1. vacuum-separated ZrO2 (011) slab containing 8 cation planes and constructed from the non-centrosymmetric orthorhombic structure (space group Pca2_1), polar axis c, with 3 HF taken up on each face per 38 Å² cell: one-shot HSE06 on r2SCAN+rVV10 orbitals and geometries (remark: this method missed its lab check; sensitive to the arrangement of H; the k-mesh can miss a band edge) ionisation energy (from the bulk band edge, polarization's positive face) 7.71 eV, ionisation energy (from the bulk band edge, polarization's negative face) 9.07 eV
2. vacuum-separated HfO2 (100) slab containing 2 cation planes and constructed from the non-centrosymmetric orthorhombic structure (space group Pca2_1), polar axis c, with 2 × (O replaced by 2 F) on each face per 25 Å² cell: HSE06 on r2SCAN+rVV10 geometries (remark: not checked against measurements; the k-mesh can miss a band edge) ionisation energy (mean of both faces) 10.73 eV, electron affinity (mean of both faces) 3.96 eV, computed band gap (counting any surface states) 6.8 eV